Simulation summary

r²SCAN gives Ta as a dilute alloying solute in Zr5BN4 in I4/m, No. 87 a heat of solution of Ta of 0.84 eV, a heat of solution of Ta at saturation of 1.19 eV and a change of volume by one atom of Ta of -4.2 Å³.